Simulation summary

| Formula | Space group | Case | Theory | Remark | Result |
|---|---|---|---|---|---|
| tetragonal SrTiO3 | I4/mcm | Al on Ti's site next to a vacancy of O, charge +2, spin 1/2, on the O site with 4 Sr and 2 Ti at a mean 2.49 Å, about C1 symmetry, nucleus: Sr with 11 O at 2.64 to 2.80 Å, 2.67 Å from the atom with the most spin | r2SCAN on HSE06 geometries | some of the distortion may be the host's own; the isotropic part lacks core polarization | isotropic HFC of ⁸⁷Sr 6.16 MHz; axial hyperfine constant b(⁸⁷Sr) (with A∥ = a + 2b) 0.35 MHz |
| reaction Zr(CH3O)(MeCp)2(CH3)* → Zr(CH3O)(MeCp)2(CH2)* + H* on Si-terminated ZrSi2(021) (axes c < a < b) | - | - | harmonic transition-state theory on optB88-vdW//rev-vdW-DF2 | the same calculation in rev-vdW-DF2 missed its lab check on barriers | log10 k$_{fwd}$ (s⁻¹) at 200 °C 6.3; log10 k$_{fwd}$ (s⁻¹) at 300 °C 7.4; log10 k$_{fwd}$ (s⁻¹) at 400 °C 8.3; common logarithm of the rate constant of the back reaction in s⁻¹ per site, at 300 °C and unit coverages -0.9; log10 of the reaction probability per gas-surface collision at 300 °C -0.1 |
| Zr(cyclo[CCHCHCHCH])Cl3 adsorbed on Al-terminated D023-ZrAl3(110) | - | - | rev-vdW-DF2 | - | shortest adsorbate-to-substrate Zr–Al bond distance 2.94 Å; nearest-neighbor distance from adsorbate Zr to surface Zr 3.24 Å; shortest adsorbate-to-substrate C–Al bond distance 2.15 Å; shortest adsorbate-to-substrate Cl–Al bond distance 2.33 Å; r$_{max}$(Zr–C), adsorbate-internal bonds 2.70 Å; d$_{max}$(C-C) within the adsorbate 1.45 Å |
| metal-ferroelectric-metal stack of (001)-oriented P4mm PbTiO$_{3}$ and Au(001) electrodes at zero bias | - | thickness 17 cation planes, PbO ends, fcc Au electrodes strained to the ferroelectric, ideal sharp monodomain model, plane numbering from the tail side of P | r2SCAN+rVV10 | not checked against measurements; the electrode is strained by up to 5.7% | layer-resolved density of states at E$_{F}$ for cation layer 7 3.6e-06 per eV per cation; layer-resolved density of states at E$_{F}$ for cation layer 8 4.3e-06 per eV per cation; layer-resolved density of states at E$_{F}$ for cation layer 9 8.4e-06 per eV per cation; layer-resolved density of states at E$_{F}$ for cation layer 10 2.2e-06 per eV per cation; layer-resolved density of states at E$_{F}$ for cation layer 11 6.7e-05 per eV per cation; layer-resolved density of states at E$_{F}$ for cation layer 12 6.9e-05 per eV per cation |
| added Ir atom in a-Si$_{2}$N$_{2}$O | - | lowest-energy site per supercell, averaged over supercells | r²SCAN | not checked against measurements; a learned potential made the glass; the guest binds to a flaw of the glass in some cells | (+1/0) CTL above the VBM 0.35 eV; (0/-1) CTL above the VBM 1.55 eV |
| zincblende boron nitride | - | vanadium substituting for boron, charge 0, spin 1, about Td symmetry, nucleus: B with 4 N at 1.52 to 1.58 Å, 2.61 Å from the atom with the most spin, mean of 12 alike | r2SCAN on HSE06 geometries | in a test radical the isotropic part was over 25% off the all-electron value | isotropic component of the boron-11 hyperfine interaction 8.23 MHz; dipolar hyperfine coupling T of ¹¹B (A∥ = a$_{iso}$ + 2T) 1.37 MHz |
| hexagonal WSe$_{2}$ (tungsten diselenide) | P6$_{3}$/mmc | 2H phase, stretched in the [0001] direction, transverse and shear stresses relaxed | r2SCAN+rVV10 | - | gap between the layers (at 9.4% tensile strain) 3.859 Å |
| hexagonal Pd$_{2}$Si (palladium silicide) | P$\bar{6}$2m | migration of the osmium interstitial | optB86b-vdW on r2SCAN geometries | not checked against measurements | energy of the true interstitial relative to the lowest-energy configuration, in which it occupies a host site 0.27 eV |
| GaSb | F-43m | in biaxial tension in (100), equal strains in the plane, free along its normal | r²SCAN | - | length of the most stretched Ga–Sb bond at 10% biaxial strain 2.761 Å; length of the most stretched Ga–Sb bond at 12% biaxial strain 2.780 Å; length of the most stretched Ga–Sb bond at 14% biaxial strain 2.796 Å; length of the most stretched Ga–Sb bond at 16% biaxial strain 2.808 Å; length of the most stretched Ga–Sb bond at 18% biaxial strain 2.819 Å; length of the most stretched Ga–Sb bond at 20% biaxial strain 2.811 Å |
| non-crystalline In-Ga oxide of metal composition In:Ga = 1:2 | - | Ga atom (bonded to 4 O; 3.20 Å from the defect) at an O vacancy holding one H (charge +1; as H on metal; the missing O was bonded to 3 Ga; nearest metals Ga at 1.9 Å, Ga at 2.3 Å, Ga at 2.7 Å, Ga at 2.9 Å and Ga at 2.9 Å) | HSE06 on r2SCAN geometries | such values missed their lab check; a learned potential made the glass | ⁷¹Ga NMR quadrupolar coupling parameter C_Q -21.2 MHz |
| trigonal Nb$_{2}$N (diniobium nitride) | P$\bar{3}$1m | vacancy-mediated vanadium diffusion, substitutional on the Nb site, paired with a Nb vacancy, chemical potentials limited by the elemental phases or spontaneous vacancy formation, competing compounds neglected | RPBE on r2SCAN geometries | the same calculation in r2SCAN missed its lab check; diffusion in real samples may be far faster | activation energy of diffusion with equilibrium vacancies, Nb-rich 5.40 eV; activation energy of diffusion with equilibrium vacancies, N-rich 4.18 eV |
| beta-silicon nitride | - | germanium substituting for silicon paired with a silicon-on-nitrogen antisite defect, charge +2, Cs symmetry, local vibrational mode: the 3rd highest of 3, mostly of atoms other than the defect's Si, in a phonon gap | HSE06 at r2SCAN's lattice | its lab check passed, but had no case like this; may lie within the host's longitudinal optical band | harmonic wavenumber ν̃ 764 cm-1 |
| non-crystalline In-Ga oxide of metal composition In:Ga = 1:5 | - | O atom (bonded to 3 Ga; 3.10 Å from the defect) at interstitial H (charge -1; as a hydroxyl; nearest metals Ga at 2.5 Å, Ga at 2.5 Å, Ga at 2.6 Å, Ga at 2.6 Å and Ga at 2.9 Å) | LAK on r2SCAN geometries | such values missed their lab check; a learned potential made the glass; metals trap two of the electrons, and in HSE06 such forms are almost never as stable as charge +1; includes a lasting rearrangement of the glass | oxygen-17 quadrupolar coupling C_Q 4.67 MHz |
| wz-GaN:Mg,Mo with 6.25% Mg and 2.08% Mo as percentages of all cation sites | - | 0 GPa, one Ga$_{44}$Mg$_{3}$MoN$_{48}$ quasirandom supercell, spatially uniform +P to −P switching through P6_3/mmc | PBEsol | the same calculation in r2SCAN+rVV10 missed its lab check; real films switch at far lower fields | E$_{c}$,int from the path's maximum slope, forward direction 34.3 MV/cm; E$_{c}$,int from the path's maximum slope, backward direction 35.4 MV/cm |
| cubic indium oxide | - | magnesium substituting for indium paired with an indium vacancy, 6-fold O-coordinated In site (mean distance 2.18 Å) and 6-fold O-coordinated In site (mean distance 2.19 Å), total magnetic moment 0 μB for q = -2 and 1 μB for q = -3, metastable configuration for q = -2 | HISS | one charge is never the lowest (negative U); the pair isn't bound at some charges; this method missed its lab check | (-2/-3) CTL above the VBM 2.73 eV; (-2/-3) CTL below the CBM 0.81 eV |
| α-quartz silica | - | carbon substituting for silicon paired with magnesium substituting for silicon, ground-state structure at each charge state q | r²SCAN | not checked against measurements | (0/-1) CTL above the VBM 1.46 eV |